{"formula": "W₅N₆ (tungsten nitride)", "sg": "P6₃/mcm", "xc": "r2SCAN", "bulk modulus B0 [GPa]": 331}
{"formula": "Ca-Mg-Cd compound Ca₆Mg₂Cd", "sg": "P-62m", "xc": "r²SCAN+rVV10", "bulk modulus B0 [GPa]": 24}